Calculated properties

Calculations on the Al adatom on Al/Au-terminated fluorite AuAl2(110) (surface reconstruction not considered) with r²SCAN (remark: not checked against measurements; this ideal face wouldn't be stable in equilibrium) yield a Vineyard prefactor for hopping along [-110] of 310 THz and a magnitude of the imaginary frequency at the saddle point, along [-110] of 2.1 THz. Calculations on the Al atom adsorbed on the mixed Al–Zr termination of CrB-type ZrAl(001) (surface reconstruction not considered) with r²SCAN (remark: not checked against measurements; may include the magnetism of the slab's underside; no saddle was resolved above the path's highest minimum; the saddle point is unconfirmed; uses lower magnetic states in which it wasn't relaxed; this ideal face wouldn't be stable in equilibrium) yield a Vineyard prefactor for hopping along [100] of 9.8 THz and a magnitude of the imaginary frequency at the saddle point, along [100] of 3.1 THz. With r²SCAN, we obtain for the Sc adatom on Al-terminated L12 Al3Sc(110) (ideal surface with the energetically preferred termination) (remark: not checked against measurements; its lowest form is Sc on Al's site plus Al adatom; uses lower magnetic states in which it wasn't relaxed) a Vineyard prefactor for hopping across [001] of 11 THz and a ν_imag at the saddle point (magnitude), across [001] of 2.2 THz. Calculations on the Si atom adsorbed on the mixed Si–Ta termination of CuAl2-type Ta2Si(110) (ideal surface with the energetically preferred termination) with r²SCAN (remark: not checked against measurements; this ideal face wouldn't be stable in equilibrium) yield a Vineyard prefactor for hopping along [001] of 4.8 THz and a magnitude of the imaginary frequency at the saddle point, along [001] of 3.2 THz. Calculations on the Si adatom on the Si-terminated (112) surface of ThSi2-type LaSi2 (ideal surface with the energetically preferred termination) with r²SCAN (remark: not checked against measurements; a lower path may exist; this ideal face wouldn't be stable in equilibrium) yield a Vineyard prefactor for hopping along [-110] of 6.0 THz and a magnitude of the imaginary frequency at the saddle point, along [-110] of 3.9 THz. Calculations on an adsorbed copper atom on the Al/Cu-terminated (20-1) facet of CuAl in the C2/m structure (ideal cut, cell with β = 125°) with r²SCAN (remark: not checked against measurements; a lower form of the defect may exist; another, rearranged cut of this plane is lower; this ideal face wouldn't be stable in equilibrium) yield a Vineyard prefactor for hopping along [0-10] of 8.0 THz and a magnitude of the imaginary frequency at the saddle point, along [0-10] of 1.2 THz. Calculations on a vacant Al site on the Al-terminated (100) facet of OsAl (structure type CsCl) (ideal surface with the energetically preferred termination) with r²SCAN (remark: not checked against measurements; uses lower magnetic states in which it wasn't relaxed) yield a harmonic transition state theory attempt frequency of 15 THz and a magnitude of the imaginary barrier frequency of 3.5 THz. Calculations on the Si vacancy on Si-terminated fluorite NiSi2(311) (ideal surface with the energetically preferred termination) with r²SCAN (remark: not checked against measurements; a lower form of the defect may exist; this ideal face wouldn't be stable in equilibrium) yield a Vineyard prefactor for hopping along [0-11] of 67 THz and a magnitude of the imaginary frequency at the saddle point, along [0-11] of 1.8 THz. With r²SCAN, we obtain for the Ta vacancy on Al/Ta-terminated D022 Al3Ta(112) (surface reconstruction not considered) (remark: not checked against measurements; uses lower magnetic states in which it wasn't relaxed) a Vineyard prefactor for hopping along [11-1] of 1400 THz and a magnitude of the imaginary frequency at the saddle point, along [11-1] of 1.6 THz. Calculations on surface V_Ir on IrSi(010) (MnP prototype, Ir/Si termination) (surface reconstruction not considered) with r²SCAN (remark: not checked against measurements; the perfect crystal would probably distort at 0 K; a lower path may exist; this ideal face wouldn't be stable in equilibrium; the crystal distorts easily, so it may depend on the cell) yield a Vineyard prefactor for hopping along [100] of 5.1 THz and a magnitude of the imaginary frequency at the saddle point, along [100] of 1.9 THz. Calculations on Ru_ad on hcp Ru(10-11) (ideal surface with the energetically preferred termination) with r²SCAN (remark: not checked against measurements; uses lower magnetic states in which it wasn't relaxed) yield a Vineyard prefactor for hopping along [010] of 2.2 THz and a magnitude of the imaginary frequency at the saddle point, along [010] of 1.9 THz. Calculations on the Al adatom on Al-terminated L12 Al3Lu(110) (ideal surface with the energetically preferred termination) with r²SCAN (remark: not checked against measurements; this ideal face wouldn't be stable in equilibrium) yield a Vineyard prefactor for hopping along [001] of 28 THz and a magnitude of the imaginary frequency at the saddle point, along [001] of 2.7 THz. With r²SCAN, we obtain for a vacant Pd site on the Pd-terminated (10-11) facet of Pd2Si (structure type Fe2P) (ideal surface with the energetically preferred termination) (remark: not checked against measurements; the vibrations may not be converged with the k-points; a lower path may exist; the crystal distorts easily, so it may depend on the cell; may be far off, as the crystal is nearly unstable; the path runs obliquely to this direction) a Vineyard prefactor for hopping across [010] of 71 THz. Calculations on the Ru adatom on Al/Ru-terminated Os2Al3-type Ru2Al3(110) (ideal cut) with r²SCAN (remark: not checked against measurements; its lowest form is Ru on Al's site plus Al adatom; uses lower magnetic states in which it wasn't relaxed; this ideal face wouldn't be stable in equilibrium) yield a Vineyard prefactor for hopping along [-110] of 2.7 THz and a magnitude of the imaginary frequency at the saddle point, along [-110] of 1.7 THz. With r²SCAN, we obtain for the aluminum adatom on the aluminum-terminated (111) face of C15-phase Al2Lu (ideal surface with the energetically preferred termination) (remark: not checked against measurements; uses lower magnetic states in which it wasn't relaxed) a harmonic transition state theory attempt frequency of 1.7 THz and a magnitude of the imaginary barrier frequency of 1.7 THz. Calculations on the Al adatom on Al-terminated D023 Al3Zr(110) (ideal surface with the energetically preferred termination) with r²SCAN (remark: not checked against measurements; uses lower magnetic states in which it wasn't relaxed) yield a Vineyard prefactor for hopping along [-110] of 21 THz and a magnitude of the imaginary frequency at the saddle point, along [-110] of 2.9 THz. With r²SCAN, we obtain for the Si adatom on the Si-terminated (011) surface of MnP-type RhSi (ideal surface with the energetically preferred termination) (remark: not checked against measurements) a Vineyard prefactor for hopping along [100] of 1.1 THz and a magnitude of the imaginary frequency at the saddle point, along [100] of 3.3 THz. Calculations on an adsorbed Si atom on Hf/Si-terminated Hf2Si(101) (CuAl2 type) (ideal surface with the energetically preferred termination) with r²SCAN (remark: not checked against measurements; may include the magnetism of the slab's underside; this ideal face wouldn't be stable in equilibrium) yield a Vineyard prefactor for hopping along [-1-11] of 14 THz and a magnitude of the imaginary frequency at the saddle point, along [-1-11] of 4.3 THz. With r²SCAN, we obtain for the Si adatom on the Si-terminated (011) surface of MnP-type NiSi (ideal surface with the energetically preferred termination) (remark: not checked against measurements) a Vineyard prefactor for hopping across [100] of 1.4 THz and a ν_imag at the saddle point (magnitude), across [100] of 1.9 THz. With r²SCAN, we obtain for the Si vacancy on Si-terminated fluorite CoSi2(311) (ideal surface with the energetically preferred termination) (remark: not checked against measurements; the vibrations may not be converged with the k-points; a lower path may exist; this ideal face wouldn't be stable in equilibrium) a Vineyard prefactor for hopping across [0-11] of 3.6 THz. Calculations on the Ru adatom on Ru/Si-terminated Pnma Ru2Si(010) (surface reconstruction not considered) with r²SCAN (remark: not checked against measurements; its lowest form is Ru on Si's site plus Si adatom; may include the magnetism of the slab's underside; uses lower magnetic states in which it wasn't relaxed; this ideal face wouldn't be stable in equilibrium) yield a Vineyard prefactor for hopping along [100] of 4.6 THz and a magnitude of the imaginary frequency at the saddle point, along [100] of 1.5 THz. Calculations on the Si vacancy on the Si/Ti-terminated (001) surface of C49 TiSi2 (surface reconstruction not considered) with r²SCAN (remark: not checked against measurements; this ideal face wouldn't be stable in equilibrium) yield a Vineyard prefactor for hopping along [100] of 12 THz and a magnitude of the imaginary frequency at the saddle point, along [100] of 1.2 THz. Calculations on an adatom of tantalum on the C40 TaSi2(11-20) surface terminated by both silicon and tantalum (ideal surface with the energetically preferred termination) with r²SCAN (remark: not checked against measurements; a lower path may exist; uses lower magnetic states in which it wasn't relaxed; this ideal face wouldn't be stable in equilibrium) yield a Vineyard prefactor for hopping along [001] of 1.5 THz and a magnitude of the imaginary frequency at the saddle point, along [001] of 4.2 THz. With r²SCAN, we obtain for the Al adatom on Al/Nb-terminated D022 Al3Nb(112) (ideal cut) (remark: not checked against measurements; uses lower magnetic states in which it wasn't relaxed) a Vineyard prefactor for hopping across [11-1] of 3.7 THz and a ν_imag at the saddle point (magnitude), across [11-1] of 2.5 THz. With r²SCAN, we obtain for the Al vacancy on Al/Mo-terminated A15 Mo3Al(100) (ideal surface with the energetically preferred termination) (remark: not checked against measurements; a lower path may exist; may include the magnetism of the slab's underside; uses lower magnetic states in which it wasn't relaxed; this ideal face wouldn't be stable in equilibrium) a Vineyard attempt frequency (along the slower of two perpendicular surface axes) of 290 THz and a magnitude of the saddle's imaginary frequency (along the slower of two perpendicular surface axes) of 1.5 THz. Calculations on an adsorbed Si atom on Hf/Si-terminated HfSi(001) (FeB type) (ideal surface with the energetically preferred termination) with r²SCAN (remark: not checked against measurements; this ideal face wouldn't be stable in equilibrium) yield a Vineyard prefactor for hopping along [010] of 9.5 THz and a magnitude of the imaginary frequency at the saddle point, along [010] of 3.3 THz. With r²SCAN, we obtain for the Cu vacancy on Al-terminated θ-CuAl2(211) (ideal surface with the energetically preferred termination) (remark: not checked against measurements; its lowest form is Al vacancy plus Al on Cu's site; a lower path may exist; this ideal face wouldn't be stable in equilibrium) a Vineyard prefactor for hopping along [-111] of 33 THz and a magnitude of the imaginary frequency at the saddle point, along [-111] of 2.1 THz. With r²SCAN, we obtain for the Rh vacancy on Al/Rh-terminated CsCl-type RhAl(211) (ideal cut) (remark: not checked against measurements; uses lower magnetic states in which it wasn't relaxed; this ideal face wouldn't be stable in equilibrium) a Vineyard prefactor for hopping across [01-1] of 210 THz and a ν_imag at the saddle point (magnitude), across [01-1] of 1.8 THz. With r²SCAN, we obtain for the Cu vacancy on Al/Cu-terminated D513 Cu2Al3(11-20) (surface reconstruction not considered) (remark: not checked against measurements; this ideal face wouldn't be stable in equilibrium) a Vineyard prefactor for hopping along [001] of 13 THz and a magnitude of the imaginary frequency at the saddle point, along [001] of 4.2 THz. With r²SCAN, we obtain for Ca_Si–V_Si defect complex in rhombohedral calcium disilicide (space group R-3m) (remark: not checked against measurements; a lower path may exist; may not be converged with the cell's size; an unusually large prefactor, for which the harmonic approximation is untested) a Vineyard attempt frequency along c of 16000 THz. Calculations on Ru-Al divacancy in RuAl (space group Pm-3m) with r²SCAN (remark: not checked against measurements; its lowest form is 2 × Ru vacancy plus Ru on Al's site; a lower path may exist; uses lower magnetic states in which it wasn't relaxed; an unusually large prefactor, for which the harmonic approximation is untested) yield an attempt frequency from Vineyard theory of 6500 THz. Calculations on the Al adatom on Al-terminated D022 Al3Hf(001) (top atoms shifted to the lowest form found in the cut's own cell) with r²SCAN (remark: not checked against measurements) yield a harmonic transition state theory attempt frequency of 2.4 THz and a magnitude of the imaginary barrier frequency of 1.1 THz.